With r²SCAN, we obtain for the Ba2CaMoO6(1 1 0) surface (space group Fm-3m, no. 225) (slab thickness = 12.0 Å) a computed direct band gap of 2.484 eV.
Calculations on the TiCoNiSi2(1 0 0) surface (space group I-4m2, no. 119) (slab thickness = 7.1 Å) with GGA-PBEsol yield a mean nearest-neighbor separation of 2.265 Å, a film thickness t from the outermost nuclear positions of 5.638 Å and a minimum nearest-neighbour distance of 2.163 Å.